| Crystal | System | Functional | Remark | Result |
|---|---|---|---|---|
| GeS2 in the amorphous state | reaction Ge-S + NH3 → Ge-NH2 + H-S of one molecule with one Ge-S bond, one site chosen for a low-lying TS, d(Ge–S) = 2.15 Å, ∠Ge–S–Ge = 105°, 3 S on the attacked Ge, 2 Ge on the leaving S | r²SCAN on r²SCAN+rVV10 geometries | barely checked against measurements; a learned potential made the glass; probably about 0.2 eV too low, to judge by coupled cluster on molecules; the highest of 2 saddles | relative TS energy ΔETS (w.r.t. the gas-phase reactant and guest-free glass) -0.06 eV; activation energy Ea from the lowest-energy pre-reaction state at the bond 1.68 eV |
| HCl adsorbed on Si-terminated Mo3Si(110) precovered with 11.8 N per nm² | 1.35 nm² cell | optB88-vdW//rev-vdW-DF2 | the same calculation in rev-vdW-DF2 missed its lab check on clean surfaces; the surface itself rearranges; the layer rearranges into a lower form than its reference; an adsorbed state may be short-lived; may include a further rebuilding of the surface | adsorbate binding energy (negative = attractive) -0.27 eV; ΔΔE_ads vs. clean surface (positive = weaker binding) 0.03 eV |
| hydroxylated m-HfO2(-111), OH_t = 2.3 nm⁻² and OH_br = 2.3 nm⁻² (t = terminal, br = bridging) | reaction O-H* + Cu(hfac)(vtms) → O-Cu(vtms)* + Hhfac (first ligand exchange; vtms = vinyltrimethylsilane), A = 1.31 nm² per surface cell | RPBE//r²SCAN+rVV10 | r2SCAN+rVV10 missed its lab check on barriers; a higher saddle may lie on the way; a lower path may exist; other bonds change too | forward reaction barrier from the adsorbed state 1.43 eV |
| Zr_Si defect in the topmost plane of the Si-terminated (011) surface of IrSi | indexed with b < a < c | r²SCAN+rVV10 on rescaled rev-vdW-DF2 geometries | the same calculation in rev-vdW-DF2 missed its lab check on pure metals | substitutional energy of Zr at the Si site (μ_Zr and μ_Si from the pure solids) -0.28 eV |
| amorphous Ga2O3 | Ga atom (bonded to 5 O; 3.94 Å from the defect) at an O vacancy holding two H (charge +2; as one H on metal and a hydroxyl; the missing O was bonded to 3 Ga; nearest metals Ga at 1.9 Å, Ga at 2.3 Å, Ga at 2.5 Å, Ga at 2.7 Å and Ga at 2.9 Å) | r2SCAN | not checked against measurements; a learned potential made the glass; without the cell's charged background, about 0.2 eV higher per unit of positive charge; with the core hole its sign may differ | initial-state gallium 1s core-electron binding energy minus its mean value in the film without defects -0.16 eV; initial-state ΔBE(Ga 1s) vs. the same atom without the defect -0.29 eV |
| c-In2O3 | Mg(In), 6-coordinate In site, mean In–O bond length 2.19 Å, spin-only moments 1 μB (charge 0) and 0 μB (charge -1), charge -1 in a higher-lying local minimum | HISS | the same atoms are lower as another defect; the carrier changes its orbital on the way; such barriers missed their lab check, and real ones can be far lower | classical electron capture barrier at charge 0 from the configuration coordinate diagram 0.08 eV; electron capture barrier from Marcus theory (initial charge state 0) 0.16 eV |
| Ge(111), with one H on each top Ge atom | etch step (*Ge)Ge(OH)3 + H2O(g) → *GeH + Ge(OH)4(g) (H2O breaking the last Ge-Ge back bond; once the site has reacted with 2 H2O), 1.25 nm² cell | HSE06-D3(BJ)//r²SCAN+rVV10 with a ωB97M-V cluster correction | not checked against measurements; may include the relief of strain in an etched pit | energy of the separated products relative to the separated reactants -0.06 eV; final-state energy relative to the separated reactants (products still adsorbed) -0.50 eV; E_des of the gaseous product 0.43 eV |
| N vacancy near the interface of a Si3N4 layer on the polar faces of Al0.25Ga0.75N | 5.0 Å into the amorphous Si3N4 from interface 1, the metal face, (0001), of Al0.25Ga0.75N against Si3N4, at a site bonded to 3 Si, Fermi level at the VBM of Al0.25Ga0.75N, against N2 molecules | HSE06 | one site in one model; includes a wider rearrangement of the stack; the carrier is trapped on other atoms nearby; not checked against measurements | E_f (q = +2) -3.98 eV |
| hydroxyl-terminated hexagonal La2O3(0001) with a surface OH density of 10.0 nm⁻² | Ti atom (in C4H13N2OTi; bonded to O and 2 N, and to 2 O of the surface) of the adsorbed product of the step O-Ti(NMe2)3* + H2O → O-Ti(NMe2)2(OH)* + HNMe2 (earlier: Ti(NMe2)4 binds at O-H and loses NMe2 as HNMe2), surface coverage 0.83 nm⁻² | HSE06 ΔSCF on r²SCAN+rVV10 geometries | not checked against measurements; one of several forms of this termination; the surface is metastable, as it has a lower form; the product may have lower forms; a little less sure, as it converged slowly; less sure for a transition metal in a compound | core-level Ti 2p3/2 binding-energy shift (relative to Ti bonded to 4 N in gaseous Ti(NMe2)4) -0.61 eV |
| Ir diffusion along the coincidence-site-lattice interface between Rh(111) and Al-terminated α-Al2O3(0001) | 3:1 coincidence cell, rotation angle 30°, Al2O3 strained by -2.2% and -2.2% | r2SCAN | this method missed its lab check; an idealized interface; the cell's two interfaces act on each other across the thin layer | substitutional Ir energy relative to the most stable Ir site there 0.00 eV; energy of the Ir_Rh–v_Rh pair above the most favourable Ir configuration there 0.63 eV |
| amorphous In-Ga-Zn oxide (In:Ga:Zn = 2:3:1) | O atom (bonded to 2 Ga at 1.77 to 1.82 Å), defect-free, quenched sample 7 | LAK on r²SCAN geometries | such values missed their lab check; a learned potential made the glass | ¹⁷O C_Q 5.05 MHz |
| outward diffusive transport of H at the mixed Co–Si termination of CoSi(100) | weakest-bound of 8 H adatoms per supercell (10.3 atoms/nm²), from its preferred site 2.15 to 4.3 Å below the surface to its preferred subsurface site in the top 2.15 Å, others still adsorbed | BEEF-vdW on rescaled rev-vdW-DF2 geometries | not checked against measurements; metastable, as a structure with two adatoms bonded lies lower; a lower minimum on the inner side makes the barrier from there higher; not the effective barrier, as the route passes a lower minimum that would trap the atom | saddle-point energy relative to the initial site, ZPE not included 0.39 eV |
| amorphous In-Ga-Zn oxide (In:Ga:Zn = 1:3:6) | Ga atom (bonded to 4 O; 3.76 Å from the defect) at an O vacancy holding one H (charge -1; as H on metal; the missing O was bonded to 1 Ga and 3 Zn; nearest metals Zn at 1.5 Å, Ga at 1.7 Å, Zn at 2.0 Å, Zn at 2.3 Å and Ga at 3.5 Å) | LAK on r²SCAN geometries | such values missed their lab check; a learned potential made the glass; metals trap two of the electrons, and in HSE06 such forms are almost never as stable as charge +1 | ⁷¹Ga quadrupolar coupling constant C_Q 19.6 MHz |
| beta-Si3N4 | Al(Si)–Al(Si) center, Q = -1, S = 1/2, point group ~Cs | HSE06 | - | total aluminum spin population 0.00 electrons; total nitrogen spin population 1.00 electrons; total silicon spin population 0.01 electrons |
| isolated slab with 6 metal-atom layers built from bulk antipolar Pbca Hf0.5Zr0.5O2 in the (001) orientation | indices based on a 10.0 × 5.2 × 5.1 Å cell, Hf/Zr alternating planes, bare surfaces, 2 Y at Hf sites with 1 V_O per 53 Å² cell, dopants in the central layers | one-shot HSE06 on r²SCAN+rVV10 orbitals and geometries | not checked against measurements; includes a rearrangement of a face | energy to dissolve bixbyite Y2O3 in the host and precipitate monoclinic HfO2 0.230 eV per Y |
| (CH3)2NNH2* → CH3N(CH2)NH2* + H* on Ru(0001) with 1.9 chd per nm² | 1.59 nm² cell, chd: 1,3-cyclohexadiene | RPBE//rev-vdW-DF2 | any barrier to entering the layer is left out | transition-state energy relative to the gas-phase reactant 0.93 eV |
| one K atom on a free-standing 1H-MoTe2 sheet with an isolated Mo vacancy | - | HSE06+rVV10 on r²SCAN+rVV10 geometries | the same calculation in r2SCAN+rVV10 missed its lab check | −ΔE_ads at the most stable site, relative to the free atom 2.43 eV; energy of the transition state for crossing the sheet, with the free atom as zero 0.27 eV; energy change from an adatom on the pristine sheet to the most stable site -0.86 eV; energy relative to an adatom on the pristine sheet at the transition state for passing through 1.83 eV |
| Zr(N(CH3)2)4 on a clean Al(111) slab | 0.91 intact molecules per nm² | vdW-DF2 | may include a relaxation of the slab itself | length of the shortest adsorbate-to-surface N-Al bond 1.99 Å |
| amorphous indium gallium oxide with an atomic In:Ga ratio of 1:1 | In atom (with a share of the trapped electrons; neighbours O at 2.08, 2.16, 2.18 and 2.40 Å; nearest metal Ga at 2.95 Å; 1.98 Å from the defect) at an O vacancy (charge 0; the missing O was bonded to 2 In and 1 Ga; nearest metals Ga at 1.6 Å, In at 2.0 Å, In at 2.3 Å, In at 3.6 Å and In at 3.7 Å) | LAK on r²SCAN geometries | such values missed their lab check, which had only other elements; a learned potential made the glass | nuclear quadrupole interaction constant C_Q(¹¹⁵In) -218 MHz; η (EFG) 0.81 |
| the reaction Rh(cyclo[CCHCHCHCH])* → Rh* + cyclo[CCHCHCHCH]* on Si-terminated MnP-type RhSi(011) (axes b < a < c) precovered with 15.2 Si per nm² | 1.58 nm² cell | harmonic transition-state theory on optB88-vdW//rev-vdW-DF2 | the same calculation in rev-vdW-DF2 missed its lab check on clean surfaces' barriers; the surface itself rearranges; an adsorbed state may be short-lived; the saddle has no imaginary mode on a rigid slab | log10 of the forward rate constant in s⁻¹ at 200 °C 1.0; log10 of the forward rate constant in s⁻¹ at 300 °C 3.1; log10 of the forward rate constant in s⁻¹ at 400 °C 4.6 |
| SrF2(111) surface | top Sr atom (originally bonded to 7 F) carrying 1 PMe3, surface area of 1.29 nm² per cell | r²SCAN+rVV10 | - | Bader partial charge on the strontium atom 1.70 e; net Bader charge of all ligands 0.04 e; outward shift of the Sr atom 0.06 Å; minimum Sr-surface bond length 2.51 Å; number of remaining Sr–surface bonds 7 |
| LaF3(0001) surface | ligand transfer F* + AlCl(CH3)2 → Cl* + AlF(CH3)2, which hands Cl to a top La atom (originally bonded to 9 F; already with 2 Cl in place of as many F), surface area of 1.33 nm² per cell | r²SCAN+rVV10 | not checked against measurements | relative energy of the most stable bound configuration found, referenced to the separated reactants -2.45 eV; ΔE (most strongly bound state found → separated products) 2.12 eV |
| uncovered (111) face of iridium | Cl atom (bonded to Ge, and to Ir of the surface; one of 3 alike) of intact adsorbed GeCl4, surface coverage 0.98 nm⁻² | RPBE ΔSCF on r²SCAN+rVV10 geometries | its lab check passed, but had no case like this; partly dissociated, with a bond stretched by over 18%; at best metastable, as a reacted form is lower | Cl 2p3/2 core-level binding energy relative to EF (calibrated against one experimental peak) 197.91 eV |
| HCHO* dissociation to HCO* + H* on F/Mo(110) with 10.7 F atoms/nm² | in-plane cell area 1.12 nm² | harmonic transition-state theory on rev-vdW-DF2 | this method missed its lab check on clean surfaces' barriers; the layer has a lower arrangement that the search missed; the layer rearranges into a higher form than its reference, and a lower one may exist; any barrier to entering the layer is left out | log10 of the reactive uptake coefficient at 300 °C, excluding site blocking by the layer 0.0 |